* Mn₃Ni in P6₃/mmc, hexagonal, (0001) slab, 7.8 Å film: mBEEF E_vac − E_F 5.3 eV
* BaAuZnIn in R3m, rhombohedral, (11-20) slab, 6.8 Å film: DFT-r2SCAN E_vac − E_F 2.8 eV
* Ca₄SnP in P4/mmm, tetragonal, (1 0 1) slab, 4.1 Å film: DFT-HSE06 E_vac − E_F 2.2 eV
* TaMoNiAl in F-43m, cubic, (1 1 0) slab, 8.7 Å film: DFT-r2SCAN E_vac − E_F 4.4 eV